Calculated properties

formula & space group & system & theory & interstitial Cu migration barrier along the lowest-energy path [eV] \\
\hline
cubic double perovskite TaScBa2O6 & - & - & r²SCAN (on a learned potential's structures, which DFT didn't relax again where its forces were small, with any size correction from that potential's own relaxations) & 0.858 \\
dicalcium aluminate (Ca2Al2O5) & Ima2 & - & r²SCAN (on a learned potential's structures, which DFT didn't relax again where its forces were small, with any size correction from that potential's own relaxations) & 0.443 \\
ZrHf3O8 & P-1 & - & r²SCAN (on a learned potential's structures, which DFT didn't relax again where its forces were small, with any size correction from that potential's own relaxations) & 1.808 \\
Gd2NCl3 & P-1 & ion: Cu, by: interstitial, directions: 1 & r²SCAN (on a learned potential's structures, which DFT didn't relax again where its forces were small, with any size correction from that potential's own relaxations) & 0.326 \\
V4CoNiO12 & C2 & - & r²SCAN+U (on a learned potential's structures, which DFT didn't relax again where its forces were small, with any size correction from that potential's own relaxations) & 0.917 \\
Hf3GeO8 & I-42m & - & r²SCAN (on a learned potential's structures, which DFT didn't relax again where its forces were small, with any size correction from that potential's own relaxations) & 1.138 \\
ScFeCa3Si3O12 & Ia-3 & - & r²SCAN+U (on a learned potential's structures, which DFT didn't relax again where its forces were small, with any size correction from that potential's own relaxations) & 1.098 \\
double perovskite MgLa2GeO6 & - & ion: Cu, by: interstitial, directions: 1 & r²SCAN (on a learned potential's structures, which DFT didn't relax again where its forces were small, with any size correction from that potential's own relaxations) & 0.726 \\